First-principles data

r²SCAN ΔSCF on r²SCAN+rVV10 geometries predicts that a surface Ir atom (bonded to 9 Ir, and to P of the adsorbate; 0.1 Å above the adsorbate-free surface's top heavy atom) beside intact adsorbed PH3 on Ir(111) (clean surface) (adsorption density 0.98 nm⁻²) (remark: its lab check passed, but had no case like this; at best metastable, as a reacted form is lower) has an E_B(Ir 4f7/2) (E_F = 0, calibrated to one experimental line) of 60.73 eV, a ΔBE(Ir 4f7/2) vs. the substrate peak of -0.08 eV, an Ir 4f7/2 initial-state shift vs. the substrate line of -0.34 eV and a core-hole screening contribution to the Ir 4f7/2 BE shift relative to the substrate signal of 0.26 eV.